Cd₂MgSTe₂ in Cm, No. 8 | PBEsol (remark: doubtful) | hole eff. mass (directional harmonic avg.) 0.258 mₑ
MgGeN₂ in R3m, No. 160 | AM05 | isotropic shear modulus μ (Hill approximation) 64.15 GPa | Hill Young's modulus EH 164.6 GPa | C11 236.3 GPa | C12 86.48 GPa | C13 51.11 GPa | C33 284.8 GPa
hexagonal BaBr₂ in P6̄2m, No. 189, uniaxial strain ε = -1.5% along [11̄00] | GW (G0W0 from r2SCAN) | calculated minimum direct band gap 6.097 eV
PbSn₂Te₃ in P6₃22, No. 182 | PBEsol | electronic density of states near the Fermi level (within about 0.4 eV) 0.198 states/eV per atom | Γ-point frequency of the computational cell's topmost phonon branch 123.9 1/cm
ZnSrAsH in P3m1, No. 156 | HSE06 | calculated electronic band gap 2.05 eV
AlGa₂Ir₃ in P4/mmm, No. 123, (001) biaxial strain, ε = +1.5% | r2SCAN (remark: without LO-TO splitting) | highest Γ-point phonon frequency 355 1/cm
ZnGaCu in P4/nmm, No. 129 | PET-MAD-S 1.6 (machine-learned potential) | enthalpy of formation 0.01 eV per atom
CoFeNbSi in F4̄3m, No. 216 | r2SCAN | electronic density of states near the Fermi level (within about 0.2 eV) 0.222 states/eV per atom | average Fermi velocity 2.809 10⁵ m/s | electron spin polarization in an energy window around EF 96.81 % | maximum atom-resolved spin moment 1.250 μ_B
Pd₄Li₄Ge in I4/mmm, No. 139 | PET-OMat-S (machine-learned potential) | volume 14.1 Å3/atom
LaTeI in P4/nmm | PBEsol | lowest zone-center optical phonon frequency (negative if imaginary) 54.00 1/cm | mean phonon thermal conductivity κph at a temperature of 300 K 0.914 W m-1 K-1 | lattice thermal conductivity perpendicular to the c axis at 300 K 1.012 W m-1 K-1 | c-axis component of the lattice thermal conductivity tensor at 300 K 0.718 W m-1 K-1 | Tr(κL)/3 at 300 K with zero isotopic mass variance 0.915 W m-1 K-1
Sn2Ge5Si in P3m1, -3% uniaxial strain along [0001] | AM05 | E_strained − E_unstrained 8.658 meV per atom | uniaxial stress (+ tensile, − compressive) -3.701 GPa
ZrTaTi₂N₄ in I4/mmm, No. 139, fixed Ti₂TaNbN₄ cell | HISS+SOC | calculated electronic band gap 0.00 eV
Sn₄Cu in Ccce, No. 68, uniaxial strain ε = -1% along [010] | PBEsol | lowest zone-center optical phonon frequency (negative if imaginary) 34.70 1/cm
hcp Pd in P6₃/mmc, No. 194 | LDA (remark: doubtful) | ab-plane unscreened plasma frequency 6.714 eV [measured: Pd (Fm-3m): plasma energy = 5.5 eV]
ordered Mg₀.₅Cd₀.₅SiSb₂ in I4̄, No. 82 | PET-OMAD-S (machine-learned potential) | volume 29.8 Å3/atom
ordered CaHg₀.₅Zn₁.₅O₃ in P3m1, No. 156 | MACE-MPA-0 (machine-learned potential) (remark: without LO-TO splitting) | highest Γ-point phonon frequency 531 1/cm
BiCoS₄ in C2/m, No. 12 | vdW-DF2 | volume 23.1 Å3/atom
Y₂SSe₂ in Immm, No. 71, biaxially strained by +3% in the (100) plane, cell otherwise fixed | r2SCAN | average nearest-neighbour interatomic distance 2.818 angstrom | minimum first-shell coordination distance d_min of Y 2.805 angstrom | maximum first-shell bond length around yttrium 2.947 angstrom
InPbSb2 in R-3m | HISS | lowest zone-center optical phonon frequency (negative if imaginary) 64.94 1/cm
Sc₂C in P3̄m1, No. 164, (0001) biaxial strain, ε = +1% | PBEsol (remark: without LO-TO splitting) | highest Γ-point phonon frequency 461 1/cm
Ru2GaAl in Fm-3m, on the lattice of Co2GaAl | r2SCAN | electronic density of states near the Fermi level (within about 0.2 eV) 0.635 states/eV per atom | average Fermi velocity 6.171 10⁵ m/s | free-carrier plasma energy averaged over all directions 8.272 eV | ⟨ρλ⟩ (orientational average) 5.406 10⁻¹⁶ Ω m²
Sn₂GaPtBa in Imm2, No. 44 | LDA | electronic density of states near the Fermi level (within about 0.2 eV) 0.396 states/eV per atom
ordered Sr₀.₇₅Ca₀.₂₅Br₂ in I4/mmm, No. 139, uniaxial strain ε = -1.5% along [001] | r2SCAN (remark: without LO-TO splitting) | highest Γ-point phonon frequency 154 1/cm
AlMn in Pm3̄m, No. 221, (111) biaxial strain, ε = +1% | SevenNet-l3i5 (machine-learned potential) | volume 13.0 Å3/atom